Computed values

Q: What does MS1 give for Al₅As₄Sb [I4̄m2, No. 119] (uniaxial [001] strain of -1%)?
A: The E_strain is 0.587 meV per atom and the uniaxial tensile stress (negative in compression) is -0.750 GPa.

Q: What does PET-OMat-S (machine-learned potential) give for ThTeF₂ [Pmmn, No. 59] (uniaxial [001] strain of -0.8%)?
A: The E_strain is 0.249 meV per atom and the uniaxial tensile stress (negative in compression) is -0.532 GPa.